## La2Ni4GeSi3 (space group P-4m2)
r²SCAN results
quadrupole coupling size (Ge): 52.3 MHz
highest NQR line (Ge): 8.71 MHz

## NaIrH2Cl8 (space group C2/m)
r2SCAN+rVV10 results
quadrupole coupling size (H): 0.156 MHz
highest NQR line (H): 0.118 MHz

## CaZnIrO5 (space group C2/c)
r²SCAN results
quadrupole coupling size (Zn): 14.0 MHz
highest NQR line (Zn): 4.16 MHz

## KNaGe2Cl6 (space group C2/c)
r2SCAN+rVV10 results
quadrupole coupling size (Na): 1.69 MHz
highest NQR line (Na): 0.944 MHz
field gradient Vzz (Ge): -10.8 ×10²¹ V/m²
field gradient's asymmetry (Ge): 0.34
quadrupole coupling size (Ge): 51.3 MHz
highest NQR line (Ge): 8.47 MHz

## BaPt(BO3)2 (space group R-3)
r²SCAN results
quadrupole coupling size (B): 2.68 MHz
highest NQR line (B): 1.34 MHz
field gradient Vzz (O): 11.2 ×10²¹ V/m²
field gradient's asymmetry (O): 0.66
quadrupole coupling size (O): 6.91 MHz
highest NQR line (O): 1.94 MHz

## Sc2MgCo5B2 (space group P4/mbm)
r²SCAN results
quadrupole coupling size (Mg): 0.933 MHz
highest NQR line (Mg): 0.274 MHz
field gradient Vzz (B): 0.26 ×10²¹ V/m²
field gradient's asymmetry (B): 0.16
quadrupole coupling size (B): 0.251 MHz
highest NQR line (B): 0.126 MHz

## Cu3Co4ZrO12 (space group Immm)
r2SCAN+U results
quadrupole coupling size (Zr): 20.6 MHz
highest NQR line (Zr): 6.16 MHz

## K3NaHf2O6 (space group C2/m)
r²SCAN results
quadrupole coupling size (Hf): 798 MHz
highest NQR line (Hf): 171 MHz

## CrI2·2H2O (space group C2/m)
r2SCAN+U+rVV10 results
quadrupole coupling size (O): 10.2 MHz
highest NQR line (O): 2.92 MHz
field gradient Vzz (H): 3.70 ×10²¹ V/m²
field gradient's asymmetry (H): 0.15
quadrupole coupling size (H): 0.256 MHz
highest NQR line (H): 0.201 MHz

## KAuCl2 (space group R-3m)
r2SCAN+rVV10 results
quadrupole coupling size (Cl): 35.9 MHz
highest NQR line (Cl): 17.9 MHz

## C8H9BrO2 (space group Pnma)
r2SCAN+rVV10 results
quadrupole coupling size (Br): 545 MHz
highest NQR line (Br): 273 MHz

## NiPd14Zn (space group Amm2)
r²SCAN results
quadrupole coupling size (Zn): 5.13 MHz
highest NQR line (Zn): 1.48 MHz